Simulation summary

MACE-MPA-0 (machine-learned potential) run on monoclinic AlGaAs₂ in Cm finished: formation enthalpy = -0.42 eV per atom
PBE run on orthorhombic V₅Pd₉P₇ in Amm2 finished: formation enthalpy = -0.53 eV per atom
SevenNet-l3i5 (machine-learned potential) run on orthorhombic PbCdSeTe in Amm2 finished: formation enthalpy = -0.40 eV per atom
PBE run on trigonal Hg₃Zn₅Te₈ in P3m1 finished: formation enthalpy = -0.33 eV per atom
r²SCAN run on hexagonal Ba₃PbTa₂O₉ in P6₃/mmc finished: formation enthalpy = -2.99 eV per atom
PET-OMAD-S (machine-learned potential) run on trigonal InAlBi₂ in P3m1 finished: formation enthalpy = 0.10 eV per atom
SevenNet-0 (machine-learned potential) run on LaFe4Sb12 in Im-3 finished: formation enthalpy = -0.25 eV per atom
PBE+D3(BJ) run on monoclinic NaAgGeS₃ in P2₁ finished: formation enthalpy = -0.60 eV per atom
PET-OMAD-S (machine-learned potential) run on trigonal Sn₂GePb in P3m1 finished: formation enthalpy = 0.14 eV per atom
r²SCAN run on hexagonal CaTiGa₄ in P6/mmm (remark: doubtful: it includes the strain energy of another functional's geometry) finished: formation enthalpy = -0.36 eV per atom
PBE run on Hg2Ta2O7 in Fd-3m (remark: doubtful: it includes the strain energy of another functional's geometry) finished: formation enthalpy = -2.01 eV per atom
PBE+D3(BJ) run on trigonal Mg₂Cl₃Br in P3m1 finished: formation enthalpy = -1.94 eV per atom
PBE run on trigonal VWS₃Te in P3m1 (remark: doubtful: it includes the strain energy of another functional's geometry) finished: formation enthalpy = -0.61 eV per atom
PBE run on BaPbZr2O6 in Amm2 finished: formation enthalpy = -2.88 eV per atom
PW91 run on Hf3O in R-3c (remark: doubtful: it includes the strain energy of another functional's geometry) finished: formation enthalpy = -1.41 eV per atom
PBEsol run on RuGe in P63/mmc, started as wurtzite finished: formation enthalpy = 0.29 eV per atom
r2SCAN+rVV10 run on WReSe2Te2 in P3m1 (remark: doubtful: it includes the strain energy of another functional's geometry) finished: formation enthalpy = -0.11 eV per atom
PET-OMat-S (machine-learned potential) run on monoclinic FePS₃ in C2/m (remark: not the ground state; doubtful: it includes the strain energy of another functional's geometry) finished: formation enthalpy = -0.23 eV per atom
PET-OMAD-S (machine-learned potential) run on orthorhombic InGaS₂ in Pmn2₁ finished: formation enthalpy = -0.56 eV per atom
PBE run on Cd4SSe3 in Pm (remark: doubtful: it includes the strain energy of another functional's geometry) finished: formation enthalpy = -0.62 eV per atom
r²SCAN run on WAg in Cmmm finished: formation enthalpy = 0.72 eV per atom
MACE-MPA-0 (machine-learned potential) run on hexagonal NiFe in P6̄m2 finished: formation enthalpy = 0.02 eV per atom
LAK run on 3C-SiC (remark: doubtful: it includes the strain energy of another functional's geometry) finished: formation enthalpy = -0.30 eV per atom; vs measured: formation enthalpy = -65.3 kJ/mol (cubic, beta, 298.15 K)
MACE-MPA-0 (machine-learned potential) run on orthorhombic Cs₅Cl₃Br₂ in Cmmm finished: formation enthalpy = -1.96 eV per atom
r²SCAN run on rhombohedral BiFeO₃ in R3c (remark: not the ground state) finished: formation enthalpy = -1.45 eV per atom
PET-MAD-S 1.6 (machine-learned potential) run on InGaAl2P4 in Cm finished: formation enthalpy = -0.58 eV per atom
r2SCAN+D3(BJ) run on orthorhombic Li₄SiO₄ in Cmcm (remark: doubtful: it includes the strain energy of another functional's geometry) finished: formation enthalpy = -2.63 eV per atom; vs measured: Li4SiO4 (P21/m): formation enthalpy = -552.5 kcal/mol (298 K, crystalline, from the elements)
PBE+D3 run on tetragonal Cs₂SnPbI₆ in P4/m (remark: doubtful: it includes the strain energy of another functional's geometry) finished: formation enthalpy = -1.45 eV per atom
LDA run on cubic RbAgF₃ in Pm3̄m finished: formation enthalpy = -2.03 eV per atom
PET-OMat-S (machine-learned potential) run on rhombohedral Co₂PtNi₂ in R3m finished: formation enthalpy = 0.04 eV per atom
PBEsol run on cubic AgNi₂Sn in Fm3̄m finished: formation enthalpy = -0.10 eV per atom
PBEsol run on Zr2GeO3 in P-6m2 finished: formation enthalpy = -2.13 eV per atom